| Compound | Theory | Result |
|---|---|---|
| pseudomorphic rhenium on vanadium (100) | r²SCAN+rVV10 | ε∥ relative to bcc (100) at the same atomic volume (+ tensile, − compressive) -3.4 % |
| pseudomorphic Fe on Cu(100) | r²SCAN+rVV10 | ε = (a∥ − a0)/a0, with a0 from the film's own bcc (100) -11.8 %; biaxial strain ε vs. fcc (100) at equal volume per atom (tensile > 0) -1.0 % |
| pseudomorphic rhenium on platinum (111) | r²SCAN+rVV10 | misfit strain εm of the film, referenced to its own hcp (0001) (tensile positive) 0.9 % |
| pseudomorphic cobalt on iridium (100) | r²SCAN+rVV10 | ε∥ relative to bcc (100) at the same atomic volume (+ tensile, − compressive) -1.8 % |
| epitaxial Pt film lattice-matched in plane to the bare MgO(100) substrate | r²SCAN+rVV10 | biaxial misfit strain relative to the film's own fcc (100) plane (tensile positive) 6.9 % |
| pseudomorphic Re on Hf(0001) | r²SCAN+rVV10 | misfit strain εm of the film, referenced to its own hcp (0001) (tensile positive) 15.8 % |
| pseudomorphic Ag on Ir(111) | r²SCAN+rVV10 | biaxial misfit strain relative to the film's own fcc (111) plane (tensile positive) -6.0 % |
| pseudomorphic rhodium on iron (100) | r²SCAN+rVV10 | biaxial misfit strain relative to the film's own fcc (100) plane (tensile positive) 6.6 % |